Computed values

Crystal  Space group  System  Functional  Result
NaFe4As2  P42/mnm, tetragonal  -  a learned potential, on slabs that it relaxed and DFT didn't  average surface energy of the equilibrium crystal shape from slabs relaxed with a machine-learned potential rather than DFT 1.25 J m⁻²; surface area share of the dominant form in the equilibrium morphology (slabs relaxed by ML potential, not DFT) 32 %; equilibrium morphology flatness from MLFF-optimised slabs without DFT re-optimisation 1; Wulff shape elongation (MLIP-relaxed slabs, no DFT relaxation) 1.1; equilibrium morphology sphericity (slabs optimised by ML potential, not by DFT) 0.96
Sc2Zr4GeSe12  C2/m, monoclinic  -  a learned potential, on slabs that it relaxed and DFT didn't  average surface energy of the equilibrium crystal shape from slabs relaxed with a machine-learned potential rather than DFT 0.36 J m⁻²; surface area share of the dominant form in the equilibrium morphology (slabs relaxed by ML potential, not DFT) 59 %; equilibrium morphology flatness from MLFF-optimised slabs without DFT re-optimisation 3.04; Wulff shape elongation (MLIP-relaxed slabs, no DFT relaxation) 1.11; equilibrium morphology sphericity (slabs optimised by ML potential, not by DFT) 0.71
anti-bixbyite Zn3N2  -  -  a learned potential, on slabs that it relaxed and DFT didn't  average surface energy of the equilibrium crystal shape from slabs relaxed with a machine-learned potential rather than DFT 1.04 J m⁻²; surface area share of the dominant form in the equilibrium morphology (slabs relaxed by ML potential, not DFT) 96 %; equilibrium morphology flatness from MLFF-optimised slabs without DFT re-optimisation 1; Wulff shape elongation (MLIP-relaxed slabs, no DFT relaxation) 1; equilibrium morphology sphericity (slabs optimised by ML potential, not by DFT) 0.87
Na2Si7As6  C2/m, monoclinic  -  a learned potential, on slabs that it relaxed and DFT didn't  average surface energy of the equilibrium crystal shape from slabs relaxed with a machine-learned potential rather than DFT 0.39 J m⁻²; surface area share of the dominant form in the equilibrium morphology (slabs relaxed by ML potential, not DFT) 50 %; equilibrium morphology flatness from MLFF-optimised slabs without DFT re-optimisation 1.47; Wulff shape elongation (MLIP-relaxed slabs, no DFT relaxation) 2.6; equilibrium morphology sphericity (slabs optimised by ML potential, not by DFT) 0.71
Ag2CdGeO4  I-42m, tetragonal  face: (0 0 1)  a learned potential, on slabs that it relaxed and DFT didn't  average surface energy of the equilibrium crystal shape from slabs relaxed with a machine-learned potential rather than DFT 0.72 J m⁻²; surface area share of the dominant form in the equilibrium morphology (slabs relaxed by ML potential, not DFT) 46 %; equilibrium morphology flatness from MLFF-optimised slabs without DFT re-optimisation 1; Wulff shape elongation (MLIP-relaxed slabs, no DFT relaxation) 1.31; equilibrium morphology sphericity (slabs optimised by ML potential, not by DFT) 0.88; {001} contribution to the surface area of the equilibrium crystal shape (ECS), from slabs optimized with an ML potential rather than DFT 9 %
NdTaO4  P2, monoclinic  -  a learned potential, on slabs that it relaxed and DFT didn't  average surface energy of the equilibrium crystal shape from slabs relaxed with a machine-learned potential rather than DFT 1.01 J m⁻²; surface area share of the dominant form in the equilibrium morphology (slabs relaxed by ML potential, not DFT) 40 %; equilibrium morphology flatness from MLFF-optimised slabs without DFT re-optimisation 1.1; Wulff shape elongation (MLIP-relaxed slabs, no DFT relaxation) 1.14; equilibrium morphology sphericity (slabs optimised by ML potential, not by DFT) 0.88
Na2Ge3P3  C2/m  -  a learned potential, on slabs that it relaxed and DFT didn't  average surface energy of the equilibrium crystal shape from slabs relaxed with a machine-learned potential rather than DFT 0.56 J m⁻²; surface area share of the dominant form in the equilibrium morphology (slabs relaxed by ML potential, not DFT) 32 %; equilibrium morphology flatness from MLFF-optimised slabs without DFT re-optimisation 1.58; Wulff shape elongation (MLIP-relaxed slabs, no DFT relaxation) 1.31; equilibrium morphology sphericity (slabs optimised by ML potential, not by DFT) 0.85
Gd2Mo3O12  P213, cubic  -  a learned potential, on slabs that it relaxed and DFT didn't  average surface energy of the equilibrium crystal shape from slabs relaxed with a machine-learned potential rather than DFT 0.63 J m⁻²; surface area share of the dominant form in the equilibrium morphology (slabs relaxed by ML potential, not DFT) 51 %; equilibrium morphology flatness from MLFF-optimised slabs without DFT re-optimisation 1; Wulff shape elongation (MLIP-relaxed slabs, no DFT relaxation) 1; equilibrium morphology sphericity (slabs optimised by ML potential, not by DFT) 0.95
Gd3Al5O12  Ia-3d, cubic  -  a learned potential, on slabs that it relaxed and DFT didn't  average surface energy of the equilibrium crystal shape from slabs relaxed with a machine-learned potential rather than DFT 2.01 J m⁻²; surface area share of the dominant form in the equilibrium morphology (slabs relaxed by ML potential, not DFT) 61 %; equilibrium morphology flatness from MLFF-optimised slabs without DFT re-optimisation 1; Wulff shape elongation (MLIP-relaxed slabs, no DFT relaxation) 1; equilibrium morphology sphericity (slabs optimised by ML potential, not by DFT) 0.96
Ba3SiO5  I4/mcm  face: (0 0 1)  a learned potential, on slabs that it relaxed and DFT didn't  average surface energy of the equilibrium crystal shape from slabs relaxed with a machine-learned potential rather than DFT 0.94 J m⁻²; surface area share of the dominant form in the equilibrium morphology (slabs relaxed by ML potential, not DFT) 57 %; equilibrium morphology flatness from MLFF-optimised slabs without DFT re-optimisation 1; Wulff shape elongation (MLIP-relaxed slabs, no DFT relaxation) 1.05; equilibrium morphology sphericity (slabs optimised by ML potential, not by DFT) 0.93; {001} contribution to the surface area of the equilibrium crystal shape (ECS), from slabs optimized with an ML potential rather than DFT 0.00 %
K2MgSnSe4  I-42m, tetragonal  -  a learned potential, on slabs that it relaxed and DFT didn't  average surface energy of the equilibrium crystal shape from slabs relaxed with a machine-learned potential rather than DFT 0.39 J m⁻²; surface area share of the dominant form in the equilibrium morphology (slabs relaxed by ML potential, not DFT) 46 %; equilibrium morphology flatness from MLFF-optimised slabs without DFT re-optimisation 1; Wulff shape elongation (MLIP-relaxed slabs, no DFT relaxation) 2.09; equilibrium morphology sphericity (slabs optimised by ML potential, not by DFT) 0.87
Na2BaGeTe4  I-42m  -  a learned potential, on slabs that it relaxed and DFT didn't  average surface energy of the equilibrium crystal shape from slabs relaxed with a machine-learned potential rather than DFT 0.38 J m⁻²; surface area share of the dominant form in the equilibrium morphology (slabs relaxed by ML potential, not DFT) 42 %; equilibrium morphology flatness from MLFF-optimised slabs without DFT re-optimisation 1; Wulff shape elongation (MLIP-relaxed slabs, no DFT relaxation) 1.45; equilibrium morphology sphericity (slabs optimised by ML potential, not by DFT) 0.94
Pt4HgCdB2  I-42m  face: (0 0 1)  a learned potential, on slabs that it relaxed and DFT didn't  average surface energy of the equilibrium crystal shape from slabs relaxed with a machine-learned potential rather than DFT 1.25 J m⁻²; surface area share of the dominant form in the equilibrium morphology (slabs relaxed by ML potential, not DFT) 69 %; equilibrium morphology flatness from MLFF-optimised slabs without DFT re-optimisation 1.69; Wulff shape elongation (MLIP-relaxed slabs, no DFT relaxation) 1; equilibrium morphology sphericity (slabs optimised by ML potential, not by DFT) 0.87; {001} contribution to the surface area of the equilibrium crystal shape (ECS), from slabs optimized with an ML potential rather than DFT 19 %
ordered Ge0.2Si0.8P  P42/m, tetragonal  -  a learned potential, on slabs that it relaxed and DFT didn't  average surface energy of the equilibrium crystal shape from slabs relaxed with a machine-learned potential rather than DFT 0.48 J m⁻²; surface area share of the dominant form in the equilibrium morphology (slabs relaxed by ML potential, not DFT) 78 %; equilibrium morphology flatness from MLFF-optimised slabs without DFT re-optimisation 1; Wulff shape elongation (MLIP-relaxed slabs, no DFT relaxation) 2.42; equilibrium morphology sphericity (slabs optimised by ML potential, not by DFT) 0.78
Cs2ZnTe2  Ibam, orthorhombic  -  a learned potential, on slabs that it relaxed and DFT didn't  average surface energy of the equilibrium crystal shape from slabs relaxed with a machine-learned potential rather than DFT 0.23 J m⁻²; surface area share of the dominant form in the equilibrium morphology (slabs relaxed by ML potential, not DFT) 32 %; equilibrium morphology flatness from MLFF-optimised slabs without DFT re-optimisation 1.21; Wulff shape elongation (MLIP-relaxed slabs, no DFT relaxation) 1.49; equilibrium morphology sphericity (slabs optimised by ML potential, not by DFT) 0.88